Calculated properties

At the PBEsol+DMFT level, Ta substituting for Hf in HfMn2Ga5 (C2/m) (1 in 4) shows a largest lasting magnetic moment of any d shell in the paramagnetic regime of 2.767 Bohr magnetons and a largest instantaneous d-electron local moment of 3.117 Bohr magnetons.
According to PBEsol+DMFT, hexagonal NbAg2 (P6/mmm, no. 191) has a largest lasting magnetic moment of any d shell in the paramagnetic regime of 0.147 Bohr magnetons, a largest instantaneous d-electron local moment of 1.806 Bohr magnetons and a quasi-particle mass in units of the bare band mass of 1.154.